Computed values

Formula  Symmetry  Case  Method  Remark  γ_surf [J/m²]
hexagonal Sc-Zn compound ScZn2  P63/mmc  (10-13)-oriented surface  r²SCAN  -  1.5
cubic CoBaO3  -  (211)-oriented surface  r²SCAN  perhaps lowered by a distortion  0.9
Ti2MoFe6  I41/amd  (107) surface  r²SCAN  -  2.6
Ti6Mo2Ge  R-3  (5-1-43) surface  r²SCAN  -  2.1
orthorhombic Tc-Mn-Fe compound TcMn2Fe  Pmmm  (100)-oriented surface  r²SCAN  -  2.3
orthorhombic strontium technetium oxide SrTcO3  Pnma  (101)-oriented surface  r²SCAN  -  1.4
rhombohedral hafnium niobium carbide HfNbC2  R-3m  (10-14)-oriented surface  r²SCAN  -  1.7
Ti4MnGaAl2  Pmmm  (021) surface  r²SCAN  -  1.7
cubic Ir-Fe-Al compound Ir2FeAl  Fm-3m  (111)-oriented surface  r²SCAN  -  2.7
cubic tantalum osmium arsenide TaOsAs  F-43m  (111)-oriented surface  r²SCAN  -  2.0
monoclinic Mg-Mn-Ni-Ga compound Mg2MnNi2Ga  C2  (001)-oriented surface  r²SCAN  -  1.1
orthorhombic zirconium cobalt gallium silicide Zr3Co3GaSi2  Pnma  (111)-oriented surface  r²SCAN  -  2.1
orthorhombic Cr3TeSe2  Cmcm  (110)-oriented surface  r2SCAN+rVV10  -  0.7
tetragonal Co-Be compound Co2Be  I4/mcm  (111)-oriented surface  PBEsol  -  3.0
FeTe2  Pnma  (410) surface, no spin  r2SCAN+rVV10  -  0.8
tetragonal Zr-Co-In compound Zr2Co2In  P4/mbm  (110)-oriented surface  r²SCAN  -  1.9